Simulation summary

[RPBE//rev-vdW-DF2] SiH3N(CH3)2 adsorbed on Si-terminated C54-TiSi2(111) precovered with 5.9 I per nm², 1.36 nm² cell (remark: the same calculation in rev-vdW-DF2 missed its lab check on clean surfaces; an adsorbed state may be short-lived; the layer has a lower arrangement that the search missed): chemisorption or physisorption energy (negative if bound) = 0.43 eV
[RPBE ΔSCF on r2SCAN+rVV10 geometries] bare (0001)-oriented ruthenium surface, O atom (bonded to C, and to Ru of the surface; accepting an H bond from O) of intact adsorbed 2,2,6,6-tetramethyl-3,5-heptanedione (enol), coverage 0.63 per nm² (remark: its lab check passed, but had no case like this): O 1s core-level binding energy (CLBE, Fermi-level reference, aligned to one measured peak) = 530.55 eV
[HSE06] monoclinic HfO2 in P21/c, In on Hf's site next to Nb on Hf's site, charge +1, spin 1/2, about C1 symmetry, nucleus: Nb with 7 O at 1.88 to 2.26 Å, part of the defect, 3.75 Å from the atom with the most spin (remark: transition-metal guests' couplings missed their lab check): A_iso(⁹³Nb) = -0.55 MHz, dipolar ⁹³Nb hyperfine coupling T (A∥ = A_iso + 2T) = 0.20 MHz
[r2SCAN+rVV10] initially clean a-InGaZnO4 with substitutional S_O at an areal density of 7.7 nm⁻², reaction O(surface) + 1/2 S2(g) → S(surface) + 1/2 O2(g), 1.16 nm² cell (remark: not checked against measurements; a rebuilt layer, which a real surface needn't reach; one patch of a glass that a learned potential made; the slab may be too thin): mean reaction energy between zero coverage and this coverage = 0.68 eV